Simulation summary

1. C2H9N5S7 (P-1): rVV10 theoretical lowest direct band-gap energy E_dir 0.739 eV
2. TaWN2 (#187), (0001) plane strained biaxially by -2.4%: DFT-r2SCAN electronic density of states near the Fermi level (within about 0.2 eV) 0.372 states/eV per atom, average vF 6.014 10⁵ m/s, strain energy per atom 30.00 meV/atom, average in-plane normal stress (+ tensile, − compressive) -20.06 GPa